Computed values

r2SCAN on HSE06 geometries predicts that the fluorine-nitrogen pair (F_O–N_O) in β-Ga2O3 [C2/m] (charge +1, spin 1/2, on the O site with 3 Ga at a mean 1.91 Å and the O site with 3 Ga at a mean 1.87 Å, about C1 symmetry, nucleus: Ga with 1 N at 1.93 Å and 4 O at 1.94 to 2.08 Å, 1.93 Å from the atom with the most spin) (remark: the isotropic part lacks core polarization; in a test radical the isotropic part was over 25% off the all-electron value) has an A_iso(⁶⁹Ga) of -140 MHz and a Ga-69 dipolar hyperfine constant A_dip (A∥ = A_iso + 2A_dip) of 2.39 MHz.
r2SCAN on HSE06 geometries predicts that the fluorine-vacancy pair (F_N–V_Ga) in Ga1 N1 (charge 0, spin 1/2, about C1 symmetry, nucleus: Ga with 4 N at 1.92 to 1.96 Å, 1.92 Å from the atom with the most spin) (remark: the isotropic part lacks core polarization; in a test radical the isotropic part was over 25% off the all-electron value) has an A_iso(⁶⁹Ga) of -98.7 MHz and a Ga-69 dipolar hyperfine constant A_dip (A∥ = A_iso + 2A_dip) of 1.14 MHz.
HSE06 gives a phosphorus monovacancy (V_P) in Ga1 P1 (charge +2, spin 1/2, about C3v symmetry, nucleus: Ga with 4 P at 2.35 to 2.40 Å, 6.84 Å from the atom with the most spin, mean of 3 alike) (remark: this charge is never the stable one; rough, as it's sensitive to the k-mesh; the isotropic part lacks core polarization) an A_iso(⁶⁹Ga) of 8.56 MHz and a Ga-69 dipolar hyperfine constant A_dip (A∥ = A_iso + 2A_dip) of 1.25 MHz.
PBEsol on HSE06 geometries gives interstitial N in zinc-blende GaAs [F-43m] (charge 0, spin 1/2, about C2v symmetry, nucleus: Ga with 4 As at 2.46 to 2.49 Å, 6.28 Å from the atom with the most spin, mean of 2 alike) (remark: the isotropic part lacks core polarization) an A_iso(⁶⁹Ga) of 34.0 MHz and a Ga-69 dipolar hyperfine constant A_dip (A∥ = A_iso + 2A_dip) of 2.35 MHz.